DFT results

monoclinic Tl₂SnGeCl₆ (space group Pm); SevenNet-0 (machine-learned potential); polycrystalline shear modulus in the Voigt-Reuss-Hill approximation: 3.18 GPa; Young's modulus E in the Hill approximation: 8.59 GPa; Poisson's ratio νH in the Hill approximation: 0.349; longitudinal sound velocity vl (polycrystalline): 1.843 km s⁻¹; speed of sound (shear waves, polycrystal): 0.887 km s⁻¹; Debye temperature (elastic): 92.21 K